According to r2SCAN meta-GGA, A15 V₃Si has a Δω = ω(compressed) − ω_0 of the highest Raman-active mode at 1% linear compression of 12.3 cm-1.
At the r2SCAN+rVV10 level, ZnIn2Te4 (I-4) shows a Δω = ω(compressed) − ω_0 of the highest Raman-active mode at 1% linear compression of 6.43 cm-1.